HSE gives a neutral Ni vacancy defect (site 2 of 3) in Ni$_{7}$Co in P$\bar{6}$m2, no. 187 (24-atom cell) (remark: doubtful: the run may have ended in a false, metastable or unconverged electronic or spin state) a near-Fermi-level density of states (DOS, window half-width ≈ 0.4 eV) of 0.285 states/eV per atom, a spin polarization near the Fermi level of -31.63 %, a net μ$_{spin}$ per cell of 22.86 μB and a maximum local spin moment of 2.256 μB.
EV93 predicts that substitutional Ni on the Zn site in ZnN$_{6}$ in P1, no. 1 (1 in 4) has a net μ$_{spin}$ per cell of 2.011 μB and a maximum local spin moment of 1.483 μB.
HSE gives a neutral C vacancy defect (next to 5 Nb and 1 Ti) in TaNb$_{4}$TiC$_{6}$ in P1, no. 1 (36-atom cell, from the pure elements) (remark: doubtful: it includes the strain energy of another functional's geometry) a formation energy E$_{f}$ of 0.07 eV.
r²SCAN gives V substituting for Hf (10-fold site) in Hf3Te2 in I4/mmm (1 in 15) a near-Fermi-level density of states (DOS, window half-width ≈ 0.4 eV) of 0.502 states/eV per atom.
GGA-PBEsol gives Ni2GeO4 in Fd-3m a maximum local spin moment of 1.562 μB. Experimentally, Ni2GeO4 (Fd-3m) has an ordered moment of 2.2 μB (cubic, for Ni, 4.2 K).
HISS gives the (11$\bar{2}$0) Cu$_{4}$NiPtCo$_{2}$ surface in P3m1, no. 156 (3.8 Å film) a calculated band gap of 0.00 eV.
r²SCAN gives Mn substituting for Co in Ir7Co in Fm-3m (1 in 4) a near-Fermi-level density of states (DOS, window half-width ≈ 0.4 eV) of 0.895 states/eV per atom, a spin polarization near the Fermi level of 6.11 % and a maximum local spin moment of 3.808 μB.
HSE predicts that the (001) surface of MoSi2O6 in C2/c (4.9 Å film) has an E$_{surf}$ of 1.75 J/m^2.
GGA-PBEsol gives the (110) zircon-type VDyO$_{4}$ surface (7.6 Å film) an average nearest-neighbor distance of 1.800 Å, a film thickness (nucleus to nucleus) of 6.944 Å and a min. internuclear distance of 1.693 Å.
r2SCAN+D3(BJ)-ATM predicts that In$_{3}$Ag$_{8}$ in C2/m, no. 12 has a formation energy per atom of -0.05 eV/atom.
MACE-MPA-0 (machine-learned potential) predicts that TiZr$_{5}$N$_{6}$ in P$\bar{6}$, no. 174 has a bulk modulus B of 215 GPa.
v2-sregTM predicts that the (11$\bar{2}$0) Sc$_{2}$TeS surface in R3m, no. 160 (3.8 Å film) has a work function Φ of 3.75 eV.
HSE predicts that a neutral Ca interstitial in Ba5Ca in P4/mmm (24-atom cell) has a near-Fermi-level density of states (DOS, window half-width ≈ 0.4 eV) of 1.211 states/eV per atom.
SevenNet-0 (machine-learned potential) gives substitutional In on the Ta site (site 1 of 2) in 6R-TaS$_{2}$ (1 in 8) (remark: doubtful: it includes the strain energy of another functional's geometry) a ΔE$_{sub}$ of 2.54 eV.
r²SCAN gives Fr2NaRhF6 in Fm-3m an a-axis lattice constant of 8.864 Å.
DFT-LDA gives the (110) CdAg$_{2}$SiSe$_{2}$Te$_{2}$ surface in Fmm2, no. 42 (12.1 Å film) (remark: doubtful: the cells may differ in a second way, such as a distortion that only some of them made, so their differences needn't come from the stated change) an ionization potential (IP) of 5.61 eV.
HSE gives the (100) ZnLiKTe$_{2}$ surface in I$\bar{4}$m2, no. 119 (17.3 Å film) an E$_{vac}$ − E$_{CBM}$ of 2.86 eV.
r2SCAN+D4 gives the (100) surface of Na4LiI5 in Immm (4.4 Å film) an E$_{vac}$ − E$_{CBM}$ of 1.86 eV.
HSE gives substitutional Cr on the Ge site in thortveitite-type In$_{2}$Ge$_{2}$O$_{7}$ in C2/m, no. 12 (1 in 8) (remark: doubtful: it includes the strain energy of another functional's geometry) a ΔE$_{sub}$ of -0.34 eV.
HSE predicts that Cu10Zn8InSn in I4/mmm has a calculated band gap of 0.00 eV.
r²SCAN predicts that a neutral Au vacancy (6-fold site) in Au5AgGa2 in I4/mcm (32-atom cell, from the pure elements) has a formation energy E$_{f}$ of 0.07 eV.
GGA-PBEsol gives the (100) Pt$_{3}$Fe surface in I4/mmm, no. 139 (5.8 Å film) a net magnetic moment μ of 1.03 μB per atom.
r²SCAN gives substitutional Cl on the F site (site 2 of 3) in Ba$_{2}$F$_{5}$ in Ibam, no. 72 (5% Cl) a near-Fermi-level density of states (DOS, window half-width ≈ 0.4 eV) of 0.558 states/eV per atom.
AM05 gives Zr$_{7}$HfTi in P$\bar{6}$m2, no. 187 a formation energy per atom of 0.01 eV/atom.
HSE predicts that the (100) InPtRhSc surface in I$\bar{4}$m2, no. 119 (6.4 Å film) (remark: doubtful: it includes the strain energy of another functional's geometry) has an E$_{surf}$ of 1.59 J/m^2.
GGA-PBEsol gives a (010) thin film of TiSi (about 8 Å thick, with Ta for the outermost Ti) an average nearest-neighbor distance of 2.625 Å, a separation of the outermost nuclei along the surface normal of 6.353 Å and a nearest-neighbour separation between a substitutional atom and the host film of 2.625 Å.
HSE gives AuCa$_{2}$O$_{2}$Cl in R$\bar{3}$m, no. 166 a volume per atom of 19.1 A^3/atom.
HSE predicts that Bi substituting for Sb in Pt6CuSb in Fm-3m (1 in 4) has a near-Fermi-level density of states (DOS, window half-width ≈ 0.4 eV) of 0.494 states/eV per atom.
r2SCAN+rVV10 predicts that AgCrTi$_{2}$ in P4/mmm, no. 123 has a near-Fermi-level density of states (DOS, window half-width ≈ 0.2 eV) of 0.871 states/eV per atom and an average band velocity magnitude at E$_{F}$ of 3.079 10⁵ m/s.
r2SCAN+SOC predicts that the (100) Ga$_{2}$InN$_{2}$As surface in Imm2, no. 44 (5.2 Å film) has a calculated band gap of 0.00 eV.
r²SCAN predicts that a neutral Si vacancy defect in PdTi$_{8}$Si$_{2}$Sb$_{4}$ in C2, no. 5 (30-atom cell, from the pure elements) has a formation energy E$_{f}$ of 4.19 eV.
SOGGA predicts that the (11-20) surface of RbRuF6 in R-3m (11.7 Å film) (remark: doubtful: it includes the strain energy of another functional's geometry) has an E$_{surf}$ of 0.08 J/m^2.